First-principles data

- ferroelectric orthorhombic HfO<sub>2</sub>, substitutional zirconium on the hafnium site paired with substitutional tantalum on the hafnium site, charge 0, spin 1/2, about C1 symmetry, nucleus: Hf with 7 O at 2.04 to 2.24 Å, 3.5 Å from the atom with the most spin: PBEsol on HSE06 geometries (remark: hardly checked against measurements for such a metal; the electron may be partly the host's own; the isotropic part lacks core polarization) isotropic ¹⁷⁷Hf hyperfine coupling a 9.64 MHz, axial ¹⁷⁷Hf hyperfine coupling b (A∥ = a + 2b) 0.30 MHz